First-principles data

| Compound | Case | Method | Remark | Nuclear quadrupole coupling constant C_Q of ⁷¹Ga [MHz] |
|---|---|---|---|---|
| amorphous InGaZnO4 of low density (4.75 g/cm³) | Ga atom (bonded to 4 O at 1.82 to 1.95 Å), defect-free, quenched sample 6 | HSE06 on r2SCAN geometries | such values missed their lab check; a learned potential made the glass | -24.1 |